Simulation summary

- FeIr2NiTa2Zn2 in #115, Va_Ni (q = 0) defect, 32-atom cell: PBEsol mean outward shift of the defect site's first shell of neighbours -0.009 Å, largest shift of a host atom 0.070 Å
- C15 Cr2Hf, Va_Hf (q = 0) defect, 24-atom cell: r2SCAN mean outward shift of the defect site's first shell of neighbours -0.006 Å, largest shift of a host atom 0.094 Å